We ran r2SCAN+D3(BJ) on AgCN [R3m] (+1% biaxial strain in the (11-20) plane) (remark: doubtful: it relaxed to a cell whose proportions differ from the given one's by over 8%) and found that its harmonic mean of the directional hole effective masses is 1.391 mₑ, its total energy per atom referenced to zero strain is 2.103 meV/atom and its average in-plane stress (tensile positive) is 2.057 GPa.

When CdGeO3 [R-3c] (pressurized to 10 GPa) is calculated with PBEsol, the harmonic mean of the directional hole effective masses is 1.871 mₑ.

We ran r2SCAN+D3(BJ) on Hf4SnS3Se7 [P3m1] and found that its harmonic mean of the directional hole effective masses is 0.292 mₑ.

We ran GAM on a sheet of Mo2S3Te (remark: doubtful) and found that its harmonic mean of the directional hole effective masses is 2.018 mₑ.

We ran rVV10 on CO2 [Pbcn] (-2.25% biaxial (100) strain at constant perpendicular cell length) and found that its harmonic mean of the directional hole effective masses is 2.744 mₑ, its total energy per atom referenced to zero strain is 1.139 meV/atom and its average in-plane stress (tensile positive) is -0.618 GPa.

When ScCl3 [P2_1/c] (pressurized to 8 GPa) is calculated with GLLB-SC, the harmonic mean of the directional hole effective masses is 0.981 mₑ.

When Ac2SeTeH2 [P-3m1] is calculated with M06-SX (remark: doubtful), the harmonic mean of the directional hole effective masses is 0.929 mₑ.

We ran BLYP on 4H-SiC [P63mc] (+4.5% shear strain between [1-100] and [11-20]) and found that its harmonic mean of the directional hole effective masses is 0.690 mₑ. Experiment gives unstrained SiC (4H, P63mc) a hole mass of 1 m_e (density-of-states).

When GaAl4As5 [I-4m2] (uniaxial [110] strain of +2%, laterally clamped) is calculated with vdW-DF, the harmonic mean of the directional hole effective masses is 0.225 mₑ.

We ran r2SCAN+rVV10 on LaHfNO2 [Pmma] and found that its harmonic mean of the directional hole effective masses is 0.630 mₑ.

We ran r2SCAN+SOC on Mg3Cd4Se7 [R3m] (using the Mg3Zn4Se7 cell parameters) and found that its harmonic mean of the directional hole effective masses is 0.377 mₑ.

When LaScCu2O4 [P-3m1] is calculated with PBEsol (remark: doubtful), the harmonic mean of the directional hole effective masses is 1.481 mₑ.